crystal	space group	theory	V/N [Å3/atom]
NaLa4VO8	Cmmm	PBE+U	14.4